Relaxed structures from a DFT study of gaseous Cr(CO)5(CNMe); name: pentacarbonyl(methyl isocyanide)chromium

They can include metastable forms and fragments. An ion may have rearranged or come apart. Learned potentials proposed many of the starting structures.

The neutral form of Cr(CO)5(CNMe) (7 C, 1 Cr, 3 H, 1 N and 5 O atoms, singlet), relaxed in ωB97X-D3(BJ):
17
pbc="F F F"
Cr -0.473 0.372 -0.993
C -2.202 0.161 -0.228
O -3.242 0.032 0.23
C -1.239 0.979 -2.606
O -1.702 1.349 -3.586
C -0.532 -1.424 -1.617
O -0.565 -2.504 -1.991
C 1.27 0.573 -1.728
O 2.317 0.694 -2.17
C -0.401 2.157 -0.337
O -0.357 3.229 0.058
C 0.332 -0.262 0.699
N 0.805 -0.635 1.693
C 1.384 -1.091 2.907
H 2.429 -0.755 2.968
H 0.823 -0.685 3.76
H 1.354 -2.189 2.943

The cation of Cr(CO)5(CNMe) (7 C, 1 Cr, 3 H, 1 N and 5 O atoms, charge +1, doublet), relaxed in ωB97X-D3(BJ):
17
pbc="F F F"
Cr -0.5 0.372 -1.004
C -2.271 0.201 -0.155
O -3.278 0.116 0.349
C -1.337 1.001 -2.706
O -1.806 1.358 -3.667
C -0.46 -1.484 -1.67
O -0.416 -2.548 -2.046
C 1.296 0.522 -1.803
O 2.329 0.585 -2.256
C -0.517 2.208 -0.287
O -0.537 3.253 0.142
C 0.366 -0.27 0.741
N 0.852 -0.633 1.72
C 1.456 -1.085 2.935
H 2.52 -0.814 2.923
H 0.953 -0.605 3.786
H 1.349 -2.176 2.999

The anion of Cr(CO)5(CNMe) (7 C, 1 Cr, 3 H, 1 N and 5 O atoms, charge -1, doublet), relaxed in ωB97X-D3(BJ):
17
pbc="F F F"
Cr -0.373 0.533 -1.177
C -1.798 -0.125 -0.159
O -2.677 -0.545 0.473
C -1.253 0.509 -2.767
O -1.816 0.494 -3.784
C 0.3 -1.207 -1.312
O 0.71 -2.291 -1.388
C 1.252 1.193 -1.858
O 2.246 1.597 -2.295
C -0.87 2.286 -0.708
O -1.187 3.367 -0.437
C 1.827 -1.146 4.461
N 1.322 -1.049 3.418
C 0.702 -0.928 2.136
H 1.071 -1.717 1.469
H -0.387 -1.02 2.241
H 0.931 0.049 1.688
